Calculated properties

[PBEsol] CsNa2RhCl6 [R-3]: computed lowest direct bandgap = 1.989 eV